Within r2SCAN meta-GGA, Si2V3 (space group #127) is found to have a lightness in the CIE L*a*b* color space of 77, an a* value of 0.00, a b* of 3 and a chroma C* of 3.
AgIIn2Po3 (space group #8) was studied in r²SCAN+rVV10, where its ΔE(VB1–VB2) equals 0.14 eV.